First-principles data

Formula, Symmetry, Theory, Reflectance (450 nm) [%], Reflectance (550 nm) [%], Reflectance (633 nm) [%], Reflectance (650 nm) [%]
Sr2Zn3Ga5, "Ibam, orthorhombic", DFT (r2SCAN), 55, 56, 57, 57